DFT results

compound, space group, theory, V/N [Å3/atom]
GaAl3N2Sb2, Cmm2, r²SCAN+D3(BJ)+SOC, 18.5
MgSc2SeSTe2, P1, MACE-MPA-0 (machine-learned potential), 32.8